DFT results

Ba2CuIrO6 (space group I4/m, No. 87); r2SCAN+U; rigidity modulus: 55 GPa; Young's modulus: 144 GPa
Hf4Zr2TiN8 (space group I4/mmm, No. 139); DFT (r2SCAN); rigidity modulus: 178 GPa; Young's modulus: 434 GPa
SrPt5Ge2 (space group Immm); DFT (r2SCAN); rigidity modulus: 63 GPa; Young's modulus: 167 GPa
Y8ON7 (space group Fm-3m); DFT (r2SCAN); rigidity modulus: 126 GPa; Young's modulus: 304 GPa
Be4Te3Se (space group I-42m); DFT (r2SCAN); rigidity modulus: 46 GPa; Young's modulus: 111 GPa
Sc4ON3 (space group Pm-3m, No. 221); DFT (r2SCAN); rigidity modulus: 164 GPa; Young's modulus: 391 GPa
Pd5BiS2 (space group I4/mmm, No. 139); r2SCAN+rVV10; rigidity modulus: 19 GPa; Young's modulus: 51 GPa
RbSc8Cl8 (space group R-3m, No. 166); r2SCAN+rVV10; rigidity modulus: 15 GPa; Young's modulus: 39 GPa